According to TM, Rh3NiZn4 (P4/mmm) has a mean density of states in a window of roughly ±0.4 eV centred on E$_F$ of 0.608 states/eV per atom.